| crystal | symmetry | system | functional | remark | result |
|---|---|---|---|---|---|
| TiZr6GeO16 | C2 | - | PBE | - | mean atomic volume 11.3 Å³ per atom |
| MgMnSe2 | P-4m2 | at 1.5 GPa | r2SCAN | - | largest single-site spin moment (m_max) 4.239 μB |
| InY2BN4 | Cm | - | r²SCAN+rVV10 | - | mean atomic volume 17.4 Å³ per atom |
| AlCeGe | I4_1md | ε_[100] = +3%, uniaxial | PBEsol | - | average DOS within approximately ±0.2 eV of the Fermi level 2.217 states/eV per atom; spin polarization ratio near the Fermi energy 78.28 %; largest single-site spin moment (m_max) 0.706 μB; E_strain 4.684 meV per atom; uniaxial tensile stress (negative in compression) 2.329 GPa |
| TiFeBiPbO6 | Imm2 | -1.5% equibiaxial strain in (100), other strain components zero | PBEsol | - | calculated band-gap energy 0.45 eV |
| ScGaNAs | P3m1 | - | PBEsol | - | calculated band-gap energy 0.45 eV |
| MgZnO2 | P4/mmm | -1.5% uniaxial strain along [100] | PBE+D3 | - | E_strain 1.790 meV per atom; uniaxial tensile stress (negative in compression) -3.929 GPa |
| NbMnAs2 | P-3m1 | - | r2SCAN | - | average DOS within approximately ±0.2 eV of the Fermi level 0.734 states/eV per atom; mean Fermi speed 3.345 10⁵ m/s; spin polarization ratio near the Fermi energy -32.67 %; largest single-site spin moment (m_max) 3.090 μB |
| Fe3PtPd2 | P4/mmm | - | PBE | - | mean atomic volume 13.9 Å³ per atom |
| NbTaLiAgO6 | R3 | ε_[0001] = -1%, uniaxial | PBEsol | doubtful: it includes the strain energy of another functional's geometry | E_strain -1.179 meV per atom |
| ZnLi6O4 | P4_2/nmc | +1.5% isotropic strain within the (001) plane | HSE06@PBE | - | calculated band-gap energy 5.16 eV |
| Sn3Si | P3m1 | -3% isotropic strain within the (0001) plane | PBE | - | E_strain 19.05 meV per atom; average in-plane normal stress (+ tensile, − compressive) -2.828 GPa |